First-principles data

Q: What does GGA-PBE give for a (11-20)-oriented surface of GaAlN2 (space group P3m1) (film thickness 4.8 Å)?
A: The computed smallest direct gap is 1.522 eV.

Task: estimate the PBE+D3 result for InAlO3 (space group R3c).
Answer: computed smallest direct gap 2.496 eV

Q: What does GGA-PBEsol give for a (11-20)-oriented surface of In4GaPAs4 (space group R3m) (film thickness 4.2 Å)?
A: The computed smallest direct gap is 1.701 eV.

Q: What does r²SCAN give for an atomically thin sheet of 3R-WS2 (space group R3m) (1-layer-thick film)?
A: The computed smallest direct gap is 2.056 eV.
As measured, bulk WS2 (3R, R3m) has a smallest direct gap of 2.06 eV (77 K, A exciton transition energy, exciton binding not added).

Q: What does LDA give for a (100)-oriented surface of HfO2 (space group Pca2_1) (film thickness 10.4 Å)?
A: The computed smallest direct gap is 4.125 eV.
Measurements on bulk HfO2 (phase not stated) find a smallest direct gap of 5.9 eV.

Q: What does HSE give for the (11-20) surface of YInTeSe (space group R3m) (6.3 Å film)?
A: The computed smallest direct gap is 1.859 eV.

Task: estimate the HSE06@PBE result for a (110)-oriented surface of GeSiO4 (space group I4_1md) (film thickness 6.5 Å).
Answer: computed smallest direct gap 4.620 eV

Task: estimate the GGA-PBEsol result for a (010)-oriented surface of Ge2ScSbTe5 (space group Cm) (film thickness 5.9 Å).
Answer: computed smallest direct gap 0.983 eV